Computed values

1. near-interfacial C_i defect in an a-HfO2/a-InGaZn4O7 stack, 6.0 Å into the amorphous InGaZn4O7 from interface 2, bonded to 3 O at charge +4: hybrid DFT (HSE06) (remark: one site in one model; shallow levels aren't counted; includes a wider rearrangement of the stack) stable charge state across the a-InGaZn4O7 band gap 4 e
2. near-interfacial Na_i defect in an a-Al2O3/a-InGaZn4O7 stack, 1.4 Å into the amorphous Al2O3 from interface 1, bonded to 6 O at charge +1: HISS (remark: one site in one model; shallow levels aren't counted) stable charge state across the a-InGaZn4O7 band gap 1 e